DFT results

When ordered SrAs2.5P0.5 (Cm, no. 8) is calculated with hybrid DFT (HSE06) (remark: doubtful: it includes the strain energy of another functional's geometry), the formation energy referenced to the C2/m phases of SrP3 and SrAs3 is 8.587 meV atom⁻¹.